Calculated properties

As₂O₃ (P1̄, #2) / LDA / magnetic moment: 0.00 μB per atom
Eu₂GeS₄ (P2₁/m, #11) / r2SCAN+rVV10 (remark: the magnetic order is undecided) / magnetic moment: 2.00 μB per atom
Cu₂SnS₃ (Cc, #9) / PBE / magnetic moment: 0.00 μB per atom
AgAuF₄ (P4/mbm, #127) / r2SCAN / magnetic moment: 0.00 μB per atom
SbPO₃F₂ (P1, #1) / r2SCAN+D4 / magnetic moment: 0.00 μB per atom
Mn₂O₃ (C2/c, #15) / r2SCAN+U / magnetic moment: 1.60 μB per atom
RbCaRh₄P₄ (P4/mmm, #123) / r2SCAN / magnetic moment: 0.00 μB per atom
LaCoSn (Pnma, #62) / r2SCAN / magnetic moment: 0.00 μB per atom
CsZrVF₇ (Cmcm, #63) / r2SCAN+U / magnetic moment: 0.00 μB per atom
NaEuO(SO₄) (Cmme, #67) / r2SCAN (remark: the magnetic order is undecided) / magnetic moment: 0.75 μB per atom
CuMgTeSe₃ (P2₁, #4) / r2SCAN / magnetic moment: 0.00 μB per atom
Na₃Mn₂AuO₆ (C2/m, #12) / r2SCAN+U+rVV10 / magnetic moment: 0.00 μB per atom
InAs / r2SCAN+rVV10 / magnetic moment: 0.00 μB per atom
SnGeS₂ (Pmc2₁, #26) / r2SCAN / magnetic moment: 0.00 μB per atom
CaLuAlO₄ (C2, #5) / r2SCAN / magnetic moment: 0.00 μB per atom
CsSm2CuSe4 (Cmcm) / PBE (remark: 4f moments left out) / magnetic moment: 0.00 μB per atom